Calculations on AlGaSb2(11-20) (space group R3m, no. 160) with RPBE (remark: relaxed again to a volume 11% larger than its try's) yield an Ead of H using RPBE of 0.50 eV.

With r2SCAN, we obtain for Hf2MgNi9 (space group R-3m, no. 166) an area-averaged γ of the equilibrium crystal shape (ECS) of 2.25 J/m2, a surface area fraction of the dominant form on the equilibrium crystal shape of 22 %, a flatness of the Wulff polyhedron of 1.03, an equilibrium crystal shape (ECS) elongation of 1, a Wulff crystal sphericity of 0.96 and a nanoparticle formation energy (size 5 nm) of -0.100 eV atom⁻¹.

With r2SCAN+rVV10, we obtain for MgBi2 (space group C2/m) (remark: with most of the surface rearranged) an equilibrium crystal shape (ECS) elongation of 1.06, a flatness of the Wulff polyhedron of 1.206, a surface area fraction of the dominant form on the equilibrium crystal shape of 28 %, an area-averaged γ of the equilibrium crystal shape (ECS) of 0.43 J/m2, a nanoparticle formation energy (size 5 nm) of 0.054 eV atom⁻¹ and a Wulff crystal sphericity of 0.92.

With an optimally tuned hybrid with spin-orbit coupling, we obtain for GeNb2O6 (space group C2/c, no. 15) a calculated energy band gap of 3.11 eV.

Calculations on an isolated Cu solute atom in GaRu4Zr3 (space group P4/mmm, no. 123) with r2SCAN yield a copper heat of solution of 0.65 eV, an enthalpy of dissolution per Cu atom at saturation of 0.65 eV, a Cu solute misfit volume ΔV of 0.2 Å3 and a heat of solution at saturation minus that from the element of 0.00 eV.

Calculations on BGdN2 (space group R-3c, no. 167) with r2SCAN+rVV10, without spin-orbit coupling, averaged at 300 K, over all directions yield a direction-averaged hole mass of 1.77 m₀.

With r2SCANh, we obtain for HfMgN2 (space group I4_1/amd, no. 141) an enthalpy of formation of -1.70 eV atom⁻¹.

With r2SCAN+rVV10, we obtain for Ca5Ge2N6 (space group C2/c) a compression modulus of 93 GPa.